When an isolated pair of neutral Y and Nb atoms (lowest electronic state found, head-on collision, by centre-of-mass energy) is calculated with scalar-relativistic LDA (remark: not checked against measurements), the minimum approach distance at an energy of 1000 eV is 0.650 Å and the minimum approach distance at an energy of 3000 eV is 0.4653 Å.
When CF3 adsorbed on bare Co(0001) (coverage 1.19 per nm², intact) is calculated with r2SCAN+rVV10, the surface distortion energy is 0.05 eV, the deformation energy of the adsorbate is 0.56 eV, the interaction energy of the deformed adsorbate and surface is -2.52 eV, the ΔE_c,nl on adsorption (nonlocal dispersion term) is -0.26 eV, the adsorption ΔZPE is 0.00 eV and the highest harmonic ν̃ of the adsorbate is 1052 cm⁻¹.
When an O atom (neighbours Zn at 1.96 Å (which has 4 O), Zn at 1.98 Å (5 O), Zn at 2.11 Å (4 O), In at 2.14 Å (5 O); 2.5 Å from the defect) at interstitial H (charge -1; as H on metal; nearest metals Ga at 1.7 Å, In at 1.8 Å, Zn at 2.7 Å, In at 3.2 Å and In at 3.3 Å) in amorphous oxide with a metal composition of In:Ga:Zn = 3:1:1 is calculated with r²SCAN (remark: not checked against measurements; a learned potential made the glass; usually not the lowest form at this charge; without the cell's charged background, about 0.2 eV higher per unit of positive charge; with the core hole its sign may differ), the O 1s XPS binding energy shift (initial-state approximation) referenced to the mean of all O sites in the defect-free film is -0.50 eV and the initial-state O 1s core-level binding energy shift relative to the same atom in the defect-free structure is -0.42 eV.
We ran r²SCAN on a Ga atom (bonded to 4 O; 2.68 Å from the defect) at interstitial H (charge -1; as H on metal; nearest metals In at 1.8 Å, In at 1.9 Å, Ga at 2.7 Å, Ga at 3.2 Å and In at 3.4 Å) in amorphous In-Ga-Zn oxide (In:Ga:Zn = 2:2:1) (remark: not checked against measurements; a learned potential made the glass; usually not the lowest form at this charge; without the cell's charged background, about 0.2 eV higher per unit of positive charge; with the core hole its sign may differ) and found that its Ga 1s XPS binding energy shift (initial-state approximation) referenced to the mean of all Ga sites in the defect-free film is -0.63 eV and its initial-state Ga 1s core-level binding energy shift relative to the same atom in the defect-free structure is -0.11 eV.
We ran DFT-LDA on indium-doped wurtzite Ga₀.₇₅Sc₀.₂₅N (4.17% of cation sites) (0 GPa, Ga₃₄Sc₁₂In₂N₄₈ quasirandom supercell, single configuration) (remark: not checked against measurements) and found that its unit-cell parameter a is 3.252 Å and its unit-cell dimension along the c axis is 5.173 Å.
We ran transition-state theory on optB88-vdW//r2SCAN+rVV10 on the reaction O-[C4H12NSi]* + HfCp(OMe)3 → O-Hf(C5H5)(OMe)2* + [C4H12NSi]OMe (HfCp(OMe)3 = (cyclopentadienyl)trimethoxohafnium) at a full inhibitor layer of bis(dimethylamino)dimethylsilane (bound by SiMe2(NMe2)2 + H* → SiC4H12N* + C2H7N; 2.1 per nm²) on a-SiO₂ slab with 4.1 surface OH per nm² (surface cell area 1.45 nm², p = 10 Pa) (remark: not checked against measurements; an unconfirmed saddle; one patch of a glass that a learned potential made; the slab has a lower form; with estimated vibrations) and found that its log10 k_fwd (k_fwd in s⁻¹, adsorbed reactant) at 250 °C is -8.1.
When a Zn atom (bonded to 6 O; 3.95 Å from the defect) at an O vacancy (charge 0; the missing O was bonded to 2 In and 1 Ga; nearest metals Ga at 1.8 Å, In at 1.8 Å, In at 2.7 Å, Ga at 2.9 Å and Zn at 3.3 Å) in amorphous InGaZnO₄ with a low mass density of 5.53 g cm⁻³ is calculated with r²SCAN (remark: such values missed their lab check; a learned potential made the glass), the ⁶⁷Zn C_Q is -28.7 MHz and the quadrupolar asymmetry is 0.75.
When the reaction O-H* + AlMe2Cl → O-AlMeCl* + CH4 (first ligand exchange) on m-ZrO₂(001) surface hydroxylated with 7.5 bridge-bonded OH per nm² (slab model with a 1.07 nm² lateral cell) is calculated with RPBE//r2SCAN+rVV10 (remark: not checked against measurements), the adsorption energy of the reactant before it reacts (negative values mean binding) is -0.69 eV, the energy of reaction between isolated reactants and isolated products is -1.50 eV, the reaction energy ΔE, separated reactants → separated products, at the most favorable site found is -2.64 eV, the reaction energy to the adsorbed product state, referenced to the separated reactants, before desorption is -1.35 eV and the E_des of the gaseous product is -0.15 eV.
When an extra Al atom in amorphous CaMgSi2O6 (Fermi level at mid-gap) is calculated with r2SCAN+rVV10 on r2SCAN geometries (remark: not checked against measurements; a learned potential made the glass), the energetically favoured charge state is 3 e.
When the first transition state in the aqueous cleavage of the Si-N bond of Si(OH)3-N(SiH3)2 (a cluster model of silicon nitride) by HF2⁻ with NH4⁺ (3 further explicit waters, etchant at 1 mol/L, its parts already together, associative path; at this point: Si-F forms and H transfer) is calculated with ωB97M-V/SMD//B3LYP-D4, the Si–N(leaving group) Wiberg bond index is 0.74, the IAO charge on the central Si atom is 1.86 e, the charge of the departing N atom in the intrinsic atomic orbital basis is -1.33 e and the Wiberg bond order of the Si–F bond being formed is 0.16.
We ran LAK + Boltzmann transport with a constant relaxation time on InRhLi₂ in F4̄3m (crystal structure from r2SCAN) (remark: the same calculation in r2SCAN missed its lab check on Hall coefficients for a constant mean free path; the mean Hall coefficient's sign depends on the scattering that is assumed) and found that its normal Hall coefficient at 295 K (low field, negative for n-type conduction) is 0.326 ×10⁻¹⁰ m³/C.
When S-doped Cu Σ5 (310)[001] symmetric tilt grain boundary (fcc) (area per solute atom of 0.81 nm²) is calculated with GGA-PBEsol (remark: only its sign in r2SCAN was checked against measurements), the Rice-Wang strengthening energy per solute atom (positive = strengthening, negative = embrittling), solute left at its as-cleaved site is -1.51 eV.
When Si3Ge (P-4m2) with In on 12.5% of the Ge sites (1.5×10²¹ cm⁻³) (ordered alloy, periodic array of neutral dopants, at the undoped r2SCAN lattice, no spin-orbit coupling) is calculated with HSE06 on r2SCAN geometries (remark: not checked against measurements), the E_VBM − E_F of the pure host at equal hole concentration with a homogeneous compensating background charge is 0.434 eV.
We ran transition-state theory on rev-vdW-DF2//r2SCAN+rVV10 on the reaction O-H* + MoO2Br2 → O-MoO2Br* + HBr at a full inhibitor layer of aniline (bound by aniline + OH* → C6H6N* + H2O; 4.5 per nm²) on a-Al₂O₃ slab with 7.2 surface OH per nm² (surface cell area 1.11 nm², p = 10 Pa) (remark: not checked against measurements; from a constrained structure, not a true saddle; one patch of a glass that a learned potential made; the slab has a lower form; the top may be a constrained point on the way into the layer; with estimated vibrations) and found that its common logarithm of the net per-site reaction rate in s⁻¹ at 250 °C, competition from other reactions ignored is -17.1, its common logarithm of the net per-site reaction rate in s⁻¹ at 400 °C, competition from other reactions ignored is -13.5 and its common logarithm of the net per-site reaction rate in s⁻¹ at 550 °C, competition from other reactions ignored is -11.2.
We ran transition-state theory on optB88-vdW//r2SCAN+rVV10 on (tert-butyl)phosphine adsorbed on amorphous Si₃N₄ with 4.3 NH₂ and 4.3 NH per 100 Å² of surface (1.16 nm² of surface per supercell) (remark: not checked against measurements; one patch of a glass that a learned potential made; the slab has a lower form) and found that its Arrhenius activation energy of molecular desorption at 250 °C is 0.52 eV, its base-10 logarithm of the rate constant for desorption of the intact molecule in s⁻¹ at 150 °C is 10.0, its base-10 logarithm of the rate constant for desorption of the intact molecule in s⁻¹ at 250 °C is 11.2, its base-10 logarithm of the rate constant for desorption of the intact molecule in s⁻¹ at 350 °C is 12.0 and its base-10 logarithm of the rate constant for desorption of the intact molecule in s⁻¹ at 450 °C is 12.6.
When gaseous HfCl3(NHtBu)⁺ (doublet, cation of: (tert-butylamido)trichlorohafnium) is calculated with ωB97X-D3(BJ), the zero-point energy E_ZP is 3.840 eV.
When the reaction [C2H3O2]* + MoCp2H2 → H* + [C2H3O2]MoH(C5H5)2* (MoCp2H2 = bis(cyclopentadienyl)dihydridomolybdenum) at a full inhibitor layer of acetic acid (bound by AcOH → C2H3O2* + ½ H2; 5.6 per nm²), less one molecule per cell, on bare TiN(100) (1.78 nm² cell, gas at 10 Pa) is calculated with transition-state theory on rev-vdW-DF2//r2SCAN+rVV10 (remark: not checked against measurements; from a constrained structure, not a true saddle; the constraint may raise the top; with estimated vibrations), the Arrhenius activation energy E_a with the adsorbed state as initial state, T = 250 °C is 3.54 eV, the log10 k_fwd (k_fwd in s⁻¹, adsorbed reactant) at 250 °C is -21.8 and the base-10 logarithm of the per-site forward rate in s⁻¹ at 250 °C, assuming no reverse reaction is -26.2.
When SO₂/Si(100)-(2×1) with OH and H on opposite ends of each dimer and every OH on the same side of the row (intact molecule, surface coverage 0.85 nm^-2) is calculated with r2SCAN+rVV10 (remark: at best metastable, as a reacted form is lower in r2SCAN+rVV10), the smallest H-acceptor separation among surface-donated O-H···O hydrogen bonds is 1.90 Å and the largest S-O bond length change upon adsorption is 0.013 Å.
When interstitial Ta in monoclinic HfO2 in P21/c (charge -2, spin 1/2, about C1 symmetry, nucleus: O with 4 Hf at 2.15 to 2.27 Å and 1 Ta at 2.22 Å, 2.22 Å from the atom with the most spin) is calculated with DD-PBE0 on HSE06 geometries (remark: this charge is never the stable one), the isotropic part of the ¹⁷O hyperfine tensor is -5.99 MHz, the uniaxial hyperfine constant b of the oxygen-17 nucleus (A∥ = a + 2b) is -2.18 MHz and the site spin magnetisation (Voronoi-cell integration) is 0.035 electrons.
We ran r²SCAN on cobalt disilicide (CoSi₂) in Fm3̄m (CaF2 prototype, biaxial strain ε_xx = ε_yy > 0 with σ_zz = 0, z normal to (100)) and found that its mean in-plane Cauchy stress at a biaxial strain of 0.8% is 1.84 GPa, its mean in-plane Cauchy stress at a biaxial strain of 2% is 4.69 GPa, its mean in-plane Cauchy stress at a biaxial strain of 4% is 9.43 GPa, its mean in-plane Cauchy stress at a biaxial strain of 6% is 13.9 GPa, its mean in-plane Cauchy stress at a biaxial strain of 8% is 18.0 GPa and its mean in-plane Cauchy stress at a biaxial strain of 10% is 21.6 GPa.
We ran r²SCAN on an O atom (bonded to 1 Ga and 3 Zn; 3.12 Å from the defect) at an O vacancy holding one H (charge +1; as H on metal; the missing O was bonded to 1 Ga and 3 Zn; nearest metals Ga at 1.7 Å, Zn at 1.9 Å, Zn at 2.5 Å, Zn at 2.6 Å and Zn at 3.2 Å) in amorphous In-Ga-Zn oxide (In:Ga:Zn = 1:1:4) (remark: not checked against measurements; a learned potential made the glass; includes a lasting rearrangement of the glass; without the cell's charged background, about 0.2 eV higher per unit of positive charge; with the core hole its sign may differ) and found that its O 1s XPS binding energy shift (initial-state approximation) referenced to the mean of all O sites in the defect-free film is 0.03 eV and its initial-state O 1s core-level binding energy shift relative to the same atom in the defect-free structure is -0.17 eV.
When polar Pca2₁ ZrO₂ with anion-site N at 6.25% and charge-compensating O vacancies at 3.12% of the O sites (unstrained Zr₃₂O₅₈N₄ supercell) is calculated with GGA-PBEsol (remark: the polar phase is strongly distorted; a more distorted form of the stress-free polar phase is lower), the mean strain-clamped static permittivity, electronic plus ionic is 29.1, the κ along the long axis a (static, fixed strain) is 23.5, the strain-clamped static dielectric constant ε_bb is 31.8 and the static dielectric constant along the polar c axis at fixed strain is 32.1.
We ran RPBE//rev-vdW-DF2 on the reaction Rh(hfac)(CO)2* + O* → Rh(hfac)(CO)* + CO2* on Rh(111) (hfac: hexafluoroacetylacetonate) (remark: this method puts whole depositions too far uphill) and found that its surface reaction energy ΔE, each adsorbate in its own cell is 0.23 eV.
We ran r²SCAN on a Ga atom (bonded to 4 O; 2.44 Å from the defect) at an O vacancy holding one H (charge -1; as H on metal; the missing O was bonded to 2 In and 2 Ga; nearest metals In at 1.5 Å, Zn at 1.7 Å, In at 2.3 Å, Ga at 2.8 Å and Ga at 3.7 Å) in amorphous oxide with a metal composition of In:Ga:Zn = 4:2:3 (remark: not checked against measurements; a learned potential made the glass; metals trap two of the electrons, and in HSE06 such forms are almost never as stable as charge +1; without the cell's charged background, about 0.2 eV higher per unit of positive charge; with the core hole its sign may differ) and found that its Ga 1s XPS binding energy shift (initial-state approximation) referenced to the mean of all Ga sites in the defect-free film is 0.14 eV and its initial-state Ga 1s core-level binding energy shift relative to the same atom in the defect-free structure is 0.01 eV.
When the gas-phase dissociative electron attachment e⁻ + Si(allyl)F3 → Si(allyl)F2 + F⁻ is calculated with CCSD(T)//ωB97X-D3(BJ) (remark: not checked against measurements), the thermochemical threshold at 0 K is 3.54 eV.
We ran HSE06 (partly with r2SCAN force constants) + T-matrix and Boltzmann transport on Ir on C's site in 3C-SiC in F-43m (charge +1, no free-carrier scattering, 1e20 defects/cm³) (remark: the same calculation in r2SCAN missed its lab check on dopants that give free carriers; the defect's scattering is probably a little low; from a small supercell, whose images affect the defect strongly) and found that its lattice thermal conductivity at room temperature with defect scattering from force-constant changes only is 302 W m⁻¹ K⁻¹.
When MoI₄(ads) on Mo₃Si(110) with Si termination is calculated with optB88-vdW//rev-vdW-DF2 (remark: the same calculation in rev-vdW-DF2 missed its lab check on binding energies), the harmonic Gibbs free energy of adsorption at 10 Pa and 200 °C is -2.42 eV, the harmonic Gibbs free energy of adsorption at 10 Pa and 300 °C is -2.12 eV and the harmonic Gibbs free energy of adsorption at 10 Pa and 400 °C is -1.82 eV.
We ran ωB97M-V//ωB97X-D3(BJ) on the gas-phase dissociation Sn(OH)(acac)⁺ → Sn(OH)⁺ + acac (acac: acetylacetonato) (remark: not checked against measurements) and found that its fragmentation energy at 0 K is 2.48 eV.
When ZrO₂ (polar orthorhombic, No. 29) doped with Gd and Nb on 6.25% and 6.25% of the cation sites respectively (0 GPa, Zr₂₈Gd₂Nb₂O₆₄ quasirandom supercell, single configuration) is calculated with HSE (remark: not checked against measurements), the tr(ε_∞)/3 is 4.72.
When electron-impact cracking of AlH₂Cl gas to AlHCl⁺ + H + 2e⁻ is calculated with r2SCAN-D4//ωB97X-D3(BJ) (remark: not checked against measurements), the thermochemical threshold at 0 K is 10.96 eV.
We ran CCSD(T)//ωB97X-D3(BJ) on Cl atom loss from gaseous HfOCl to form HfO (remark: not checked against measurements) and found that its D_0 is 4.12 eV.
When Pd(acac)2 in the solid state (P21/c molecular crystal with 2 formula units in the primitive unit cell) is calculated with PBE0-D4//rev-vdW-DF2 (remark: the same calculation in rev-vdW-DF2 missed its lab check on differences between like compounds), the vibrationless sublimation energy Δ_subE at 0 K is 119.9 kJ/mol, the solid-to-gas enthalpy change at 298 K is 113.9 kJ/mol and the D4 London dispersion contribution to the sublimation energy (no vibrations) is 126.6 kJ/mol.